Computed values

| Formula | Space group | Case | Functional | Remark | Result |
|---|---|---|---|---|---|
| HCOOH on hydroxylated h-La₂O₃(0001) (10.0 OH/nm²) | - | coverage 0.83 per nm², reacted: split into CHO2 (on La) and H (on O), 1 O-H bond opened | r2SCAN+rVV10 | not checked against measurements; one of several forms of this termination; the surface is metastable, as it has a lower form; other products may be lower | reactive adsorption energy from the gas (negative if exothermic) -1.88 eV |
| Re₇B₃ | P6₃mc, No. 186 | after r2SCAN structural relaxation | PBEsol + Boltzmann transport with a constant mean free path | the same calculation in r2SCAN missed its lab check | apparent Hall density at T = 295 K based on the magnitude of the average RH 16.3 ×10²² cm⁻³; μH/λ at 295 K (mean free path λ in nm) 0.245 cm²/(V s) |
| OH-terminated amorphous HfO₂ (6.7 OH nm⁻²) | - | Si atom (in Cl5Si2; bonded to 2 Cl and Si, and to O of the surface) of reacted Si2Cl6 (split into Cl5Si2 (on O) and Cl (with no bond to the surface)), 0.84 nm⁻² coverage | r2SCAN on r2SCAN+rVV10 geometries | one small patch, and a learned potential made the glass; other products may be lower | ground-state partial charge on Si from Bader analysis 2.45 e; Q_Bader of Si (final state, incl. core-hole charge) 1.71 e; ΔN_Bader of the adsorbate (core-hole state minus ground state, overestimates charge transfer) 0.27 |
| aqueous cleavage of the Si-O bond of Si(CH3)3-OSi(OH)3 (a cluster model of a silylated oxide or low-k film) by water (helped by H3PO4) | - | with 3 extra water molecules treated explicitly, 1 mol L⁻¹ etchant, direct pathway involving no adduct | r2SCAN-D4/SMD//B3LYP-D4 | this method missed its lab check; the change with temperature is unreliable | base-10 logarithm of the per-bond Eyring rate in s⁻¹ at 80 °C and an etchant concentration of 1 mol L⁻¹ -3.1; base-10 logarithm of the per-bond Eyring rate in s⁻¹ at 160 °C and an etchant concentration of 1 mol L⁻¹ -2.1 |
| substitutional P at the Zr site 1.1 Å below the Si-terminated ZrSi₂(021) surface | - | axes c < a < b, P relaxes off the site | BEEF-vdW on rescaled rev-vdW-DF2 geometries | the same calculation in rev-vdW-DF2 missed its lab check on pure metals; a whole plane shifted sideways, so it may depend on the slab's size; metastable, as a structure with a displaced host atom lies lower | substitution energy of P for Zr (P referenced to gas-phase PH₃ minus 3/2 H₂, Zr to solid Zr) 3.07 eV |
| gas-phase dissociative attachment (e + Co(CO)₂ → CO + Co(CO)⁻) | - | - | CCSD(T)//ωB97X-D3(BJ) | not checked against measurements | thermodynamic threshold energy at 0 K 0.97 eV |
| H at the Σ5 (210)[001] symmetric tilt grain boundary in fcc Rh | - | interstitial, 1.24 solute atoms per nm² | r²SCAN | - | shortest H-Rh contact 1.86 Å; Bader charge on the hydrogen solute -0.09 e; grain boundary expansion relative to the clean boundary, measured along the boundary normal 0.02 Å |
| Si0.5Ge0.5(100)-(2×1), with one H on each dimer atom, then modified (H replaced by F: 6.5 per nm²) | - | recoil ejection of SiF3 from the surface, kick along the outward normal to the group SiF3 as a whole, which has 1 Si-Ge bond to the surface and whose Si lies 0.98 Å below the highest atom, 1.22 nm² cell at 0 K | r²SCAN | not checked against measurements | neutral SiF₃ removal energy at frozen geometry 2.83 eV |
| otherwise H-covered Ge(110) | - | band of the bend of GeH bonded to three Ge (4 modes per cell) at the reacting site after the step SiH2Cl2(g) → SiHCl2* + H* (at two bonded surface atoms (bare Ge and bare Ge)), 1.4 nm² cell | r2SCAN+rVV10 | the product may have lower forms | min. harmonic freq. in the band 563 1/cm; ω_harm (highest mode of the band) 586 1/cm |
| gas-phase reaction Rh(EtCp)(cod) → Rh(cod) + EtCp | - | cod: 1,5-cyclooctadiene | optB88-vdW//PBE0-D3(BJ) | not checked against measurements | reaction enthalpy ΔrH at T = 298 K 368.2 kJ/mol |
| OH adsorbed on bare AlN(10-10) | - | coverage 1.08 per nm², intact | r2SCAN+rVV10 | not checked against measurements | adsorption energy, defined as E(adsorbate/surface) − E(surface) − E(free adsorbate) -3.53 eV |
| reaction MoO₂ClI(g) + e⁻ → MoO₂I(g) + Cl⁻(g) | - | - | PBE0-D3(BJ)//ωB97X-D3(BJ) | not checked against measurements | thermodynamic threshold energy at 0 K 0.70 eV |
| bare a-InGaZnO₄ surface | - | Cl atom (bonded to B) of intact adsorbed BCl3, 0.86 nm⁻² coverage | r2SCAN ΔSCF on r2SCAN+rVV10 geometries | its lab check passed, but had no case like this; one small patch, and a learned potential made the glass; partly dissociated, with a bond stretched by over 18%; at best metastable, as a reacted form is lower | Cl 2p3/2 core-level binding energy (CLBE, from the surface's pre-adsorption vacuum level, aligned to one measured peak) 205.25 eV |
| chd adsorbed on W(110) | - | chd: 1,3-cyclohexadiene | r2SCAN+rVV10//rev-vdW-DF2 | the same calculation in rev-vdW-DF2 missed its lab check | energy of adsorption (negative = exothermic) -3.20 eV; formation energy with CH₄(g) and H₂(g) as reference states 4.20 eV |
| the gas-phase dissociation TaEtCl3⁺ (rearranged) → TaCl3⁺ + C2H5 | - | - | ωB97M-V//ωB97X-D3(BJ) | not checked against measurements | energy change on dissociation at 0 K 3.60 eV |
| free pair of neutral niobium atoms | - | lowest electronic state found, relative to the separated-atom limit | scalar-relativistic MP2 | not checked against measurements | interaction potential at an internuclear distance of 0.5 Å 2468.3 eV; interaction potential at an internuclear distance of 0.6 Å 1372.1 eV; interaction potential at an internuclear distance of 0.7 Å 821.7 eV; interaction potential at an internuclear distance of 0.8 Å 502.4 eV; interaction potential at an internuclear distance of 0.9 Å 303.2 eV; interaction potential at an internuclear distance of 1 Å 180.8 eV |
| clean molybdenum (110) surface | - | MoO2Br2 adsorbed on a full inhibitor layer of aniline (bound by aniline → C6H6N* + ½ H2; 2.6 per nm²), slab cell with a surface area of 1.54 nm² | transition-state theory on rev-vdW-DF2//r2SCAN+rVV10 | not checked against measurements; the adsorbed precursor has a lower state, perhaps behind a barrier; the inhibitors move aside, over an unknown barrier; with estimated vibrations | activation energy for molecular desorption from the Arrhenius equation at 400 °C 0.79 eV; 250 °C rate constant for desorption as the intact molecule, as log10(k/s⁻¹) 10.6; 400 °C rate constant for desorption as the intact molecule, as log10(k/s⁻¹) 12.3 |
| Cu | Fm-3m | interstitial Cu, Cu-Cu dumbbell on Cu's site, oriented about ⟨100⟩ | PBEsol + dilute-defect thermodynamics with r2SCAN vibrations | not checked against measurements | log10 ceq (per lattice site) at 400 °C -21.0 |
| reaction Ru(acac)3* → Ru(CH3C(O)CHC(CH2)O)(acac)2* + H* on Ru(0001) precovered with 5.0 H per nm² | - | 1.59 nm² cell, acac: acetylacetonate | optB88-vdW//rev-vdW-DF2 | the same calculation in rev-vdW-DF2 missed its lab check on clean surfaces' barriers; the search may have missed a lower arrangement of the layer | intrinsic activation energy of the surface step, from the adsorbed reactant 0.22 eV; ΔEa,app (covered − clean), with gas-phase reference states 0.22 eV |
| gas-phase ion-pair formation e⁻ + W(iPr)F5 → W(iPr)F4⁺ + F⁻ + e⁻ | - | - | PBE0-D3(BJ)//ωB97X-D3(BJ) | not checked against measurements | thermodynamic threshold energy at 0 K 8.93 eV |
| amorphous SiO₂ surface with an OH density of 4.1 nm⁻² | - | reaction [CHO2]* + Hf(NMe2)4 → NMe2* + [CHO2]Hf(NMe2)3 (Hf(NMe2)4 = tetrakis(dimethylamido)hafnium) at a full inhibitor layer of HCOOH (bound by HCOOH + OH* → CHO2* + H2O; 4.1 per nm²), slab cell with a surface area of 1.45 nm² | ωB97M-V//r2SCAN+rVV10 | not checked against measurements; an unconfirmed saddle; one patch of a glass that a learned potential made; the slab has a lower form | ΔETS (vs. separated reactants) 0.10 eV; ETS − EIS, with the adsorbed state as initial state (IS) 1.09 eV |
| an extra Cu atom in amorphous La2Hf2O7 | - | charge +1, Fermi level at mid-gap, mean over cells' lowest sites | HSE06 on r2SCAN geometries | not checked against measurements; a learned potential made the glass | solution energy relative to a free Cu atom -2.39 eV |
| amorphous In2O3 | - | reaction In-O + HF → In-F + H-O of one molecule with one In-O bond, at one 2.05 Å bond picked for a low product, with the attacked In bonded to 5 O, and the leaving O to 3 In at angles of 100° and 141° to the bond, in the product | r2SCAN+rVV10 | a learned potential made the glass; other bonds change too; the molecule falls apart with no barrier; the attacked bond doesn't fully break | In–O distance for the scissile bond (attacked to departing atom) 2.28 Å; interatomic distance from the attacked In center to the F of the reacting molecule 2.13 Å; separation between the incoming molecule's F and the transferred H 3.48 Å; interatomic distance between the departing O and the migrating H 1.04 Å |
| Ge–O scission in GeH₃-OH by H₃PO₄(aq) | - | 3 additional explicit water molecules, 1 M etchant, associative pathway, not the lowest path found | ωB97M-V/SMD//B3LYP-D4 | this method missed its lab check; rough, as a constrained structure stands in for a saddle; a structure keeps a stray imaginary mode | largest free energy barrier at 25 °C measured from the reactants or any preceding minimum 54.2 kJ/mol |
| polar Pca2₁ Hf₀.₅Zr₀.₅O₂ with cation-site Sc and anion-site F fractions of 6.25% and 3.12% respectively | - | stress-free, single Hf₁₅Zr₁₅Sc₂O₆₂F₂ special quasirandom structure, collective polarization reversal through the nonpolar tetragonal intermediate | HSE06 on r2SCAN+rVV10 geometries | - | calculated VBM–CBM gap (at the transition state) 5.98 eV |
| single Li atom on a pristine 2D GaSe sheet, one monolayer thick and freestanding | - | - | RPBE on r2SCAN+rVV10 geometries | not checked against measurements | activation energy for penetration of the sheet from the site where it lands 1.03 eV |
| gaseous Ni(CO)2(NH3) | - | name: amminedicarbonylnickel | ωB97M-V without VV10//ωB97X-D3(BJ) | - | dipole moment μ 5.58 D |
| a-In–Ga–Zn–O with cation ratio In:Ga:Zn = 5:1:3 | - | O atom (bonded to 4 In at 2.18 to 2.33 Å), melt-quench model no. 4, without defects | HSE06 on r2SCAN geometries | such values missed their lab check; a learned potential made the glass | C_Q(¹⁷O) 2.30 MHz |
| NH₂⁺ + Ta + 2e⁻ fragmentation channel of gas-phase Ta(NH₂) under electron ionization | - | - | ωB97M-V//ωB97X-D3(BJ) | not checked against measurements; an atom's spin-orbit lowering may be too small | thermodynamic threshold energy at 0 K 14.96 eV |
| GaZnLa | P6₃/mmc, No. 194 | after r2SCAN structural relaxation | r2SCAN + Boltzmann transport with a constant mean free path | not checked against measurements | transverse orbital magnetoresistance Δρ/ρ at Bλ = 100 T nm (averaged over three axes) 2.0 %; transverse orbital magnetoresistance Δρ/ρ at Bλ = 1000 T nm (averaged over three axes) 63 %; longitudinal orbital MR ratio [ρ(B) − ρ(0)]/ρ(0) at Bℓ = 100 T nm, three-axis mean 0.68 %; longitudinal orbital MR ratio [ρ(B) − ρ(0)]/ρ(0) at Bℓ = 1000 T nm, three-axis mean 12 % |
| (Na, Al)-codoped w-ZnO with Na on 16.7% and Al on 16.7% of cation sites | - | zero stress, one Zn₃₂Na₈Al₈O₄₈ SQS supercell, coherent switching path through the planar layered-hexagonal structure | r2SCAN+rVV10 | this method missed its lab check; real films switch at far lower fields | intrinsic Ec from the steepest slope of the path (forward) 15.0 MV/cm; Ec,int from the path's maximum slope, backward direction 15.8 MV/cm |
| the second intermediate in the aqueous cleavage of the Ge-Ge bond of Ge(GeH3)2F-GeH3 (a cluster model of germanium) by F⁻ | - | 3 further explicit waters, etchant at 1 mol/L, associative path; at this point: with the bond broken and a new group on the center | ωB97M-V/SMD//B3LYP-D4 | - | IAO charge on the central Ge atom 0.97 e; IAO-derived partial atomic charge on the Ge being displaced -0.38 e; Wiberg index of the Ge–O bond just formed 0.17 |